Computed values

Hf2TiSSe5 (#156), +1% biaxial strain in the (0001) plane / r²SCAN+D3(BJ) / total energy per atom referenced to zero strain 1.965 meV atom⁻¹ / average in-plane stress (tensile positive) 1.462 GPa
ruthenium bismuth oxide Ru2BiO6 (#162), +1% biaxial strain in the (0001) plane / SevenNet-0 (machine-learned potential) / total energy per atom referenced to zero strain 1.163 meV atom⁻¹ / average in-plane stress (tensile positive) 1.454 GPa
Hf3Ni3Ge2Si (#189), +3.6% biaxial strain in the (10-10) plane / r2SCAN (remark: doubtful) / total energy per atom referenced to zero strain 29.58 meV atom⁻¹
strontium tin selenide SrSn2Se3 (#71), -2.4% uniaxial strain along [010] / PBEsol / total energy per atom referenced to zero strain 7.506 meV atom⁻¹ / σ (uniaxial, tension positive) -3.650 GPa
Ti2MoWAg6Al6 (Fmmm), +1.2% uniaxial strain along [010] / EAM (force field) / total energy per atom referenced to zero strain 0.323 meV atom⁻¹ / σ (uniaxial, tension positive) 0.506 GPa
ordered Ge0.5Si0.5O2 (#113), -0.8% biaxial strain in the (100) plane / rigid-ion Morse (force field) / total energy per atom referenced to zero strain 2.087 meV atom⁻¹ / average in-plane stress (tensile positive) -4.737 GPa
C2H4O2SSe (#7), -3% uniaxial strain along [010] / rVV10 / total energy per atom referenced to zero strain 0.733 meV atom⁻¹ / σ (uniaxial, tension positive) -0.650 GPa
UIrGa5 intermetallic (#123), +1.5% uniaxial strain along [100], other dimensions held / SevenNet-0 (machine-learned potential) / total energy per atom referenced to zero strain 1.980 meV atom⁻¹ / σ (uniaxial, tension positive) 2.277 GPa